[r2SCAN+rVV10] the (110) surface of rutile (P42/mnm) GeO2, with water at a chemical potential of -1.5 eV from a free molecule's energy at 0 K, lowest termination found (remark: not checked against measurements): surface water coverage = 5.6 H2O per nm²